First-principles data

Crystal  Space group  System  Functional  Result  experiment
CdLa2BaO5  I4/mcm  -  DFT-r2SCAN  ΔEf -2.91 eV atom⁻¹  -
LaMnO3  R-3c  -  DFT-r2SCAN  volumetric mass density 6.71 g/cm³; crystal binding energy relative to isolated atoms 6.14 eV atom⁻¹; DOS(EF) 0.11 per eV per atom  density = 6.785 g/cm³ (trigonal R-3c, polycrystal, XRD Rietveld); LaMnO3 (perovskite, Pnma): cohesive energy = 6.084 eV per atom
Zn2MgLa  Fm-3m  -  DFT-r2SCAN  volumetric mass density 5.54 g/cm³; decomposition energy (negative if stable) -19 meV atom⁻¹; crystal binding energy relative to isolated atoms 2.49 eV atom⁻¹; DOS(EF) 0.39 per eV per atom  -
K13S2  R-3  -  DFT-r2SCAN  calculated electronic band gap 0.00 eV  -
Ga2Zr  Cmmm  -  DFT-r2SCAN  calculated electronic band gap 0.00 eV  -
Zr2GeWN6  R3  -  TASK  calculated TASK band gap indirectness (E_dir − Eg) 0.20 eV  -
GaCu2Pr  Fm-3m  -  DFT-r2SCAN  volume 17.9 Å³ per atom  -
ZnK2PF  P6_3/mmc  -  r2SCAN+rVV10  net magnetic moment μ 0.00 Bohr magnetons per atom  -
Rh2LiP2  P-4m2  -  DFT-r2SCAN  ΔEf -0.73 eV atom⁻¹  -
Tl3NbS4  I-43m  temperature: 600, doping: 21  a relaxation time of 10 fs in r2SCAN with spin-orbit coupling  maximum n-type power factor at 600 K (τ = 10 fs) 20.4 μW/(cm K²); p-type PF_max (600 K, τ = 10 fs) 45.1 μW/(cm K²)  -
Tc2HfSi  Fm-3m  -  DFT-r2SCAN  net magnetic moment μ 0.00 Bohr magnetons per atom  -
HgMg2Ca2  I4/mmm  -  DFT-r2SCAN  volume 27.5 Å³ per atom  -
NiCoSi4  R-3m  -  DFT-r2SCAN  ΔEf -0.42 eV atom⁻¹  -
Pd6NbLi  P4/mmm  -  DFT-r2SCAN  volume 14.9 Å³ per atom  -
Li2NaP2  I4/mmm  -  DFT-r2SCAN  volumetric mass density 1.91 g/cm³; decomposition energy (negative if stable) 54 meV atom⁻¹; crystal binding energy relative to isolated atoms 2.80 eV atom⁻¹; DOS(EF) 0.27 per eV per atom  -
Rb2W4O13  P6  no spin  DFT-r2SCAN  volumetric mass density 6.57 g/cm³; crystal binding energy relative to isolated atoms 6.07 eV atom⁻¹  -